Computed values

ordered InGa0.5Al0.5O3 (space group R3), biaxially strained by +0.8% in the (0001) plane by DFT-PBE → lattice constant a 5.333 Å, length of lattice vector c 13.85 Å, density 6.168 g/cm³, avg. NN distance rNN 2.004 Å, shortest center-to-vertex distance in the Al coordination polyhedron 1.958 Å, maximum first-shell bond length around aluminum 1.988 Å